Computed values

Calculations on N_O with added F near the a-SiO2/a-InGaZnO4 interface (1.3 Å into the amorphous InGaZnO4 from interface 1) with HSE (remark: one site in one model; a metastable level; the glass itself may hold the carrier; includes a wider rearrangement of the stack; an unsure charge correction; its depth differs with its charge; this method missed its lab check) yield a thermodynamic charge-state transition energy (+6/+5) measured from the valence band top of amorphous InGaZnO4 of 1.98 eV, a thermodynamic charge-state transition energy (+5/+4) measured from the valence band top of amorphous InGaZnO4 of 0.00 eV, a thermodynamic charge-state transition energy (+4/+3) measured from the valence band top of amorphous InGaZnO4 of 2.43 eV and a thermodynamic charge-state transition energy (+2/+1) measured from the valence band top of amorphous InGaZnO4 of 2.60 eV.

Calculations on interstitial O near the interface of amorphous HfO2 on amorphous InGaZnO4 (6.9 Å into the amorphous InGaZnO4 from interface 2, bonded to 1 In + 1 O + 1 Zn at charge 0, bonded to 1 Ga + 3 Zn at charge -2) with HISS (remark: one site in one model; a metastable level in HSE06; the glass itself may hold the carrier; includes a wider rearrangement of the stack; the same calculation in HSE06 missed its lab check) yield a thermodynamic charge-state transition energy (0/-1) measured from the valence band top of amorphous InGaZnO4 of 2.86 eV.

Calculations on Zn_Al defect near the interface between amorphous Al2O3 and the amorphous InGaZnO4 beneath it (2.0 Å into the amorphous Al2O3 from interface 2, at a site bonded to 4 O) with HISS (remark: one site in one model; involves a charge at which the stack's own anions bond to each other; not converged with the cell's size; the same calculation in HSE06 missed its lab check) yield a thermodynamic charge-state transition energy (+1/-1) measured from the valence band top of amorphous InGaZnO4 of 1.51 eV.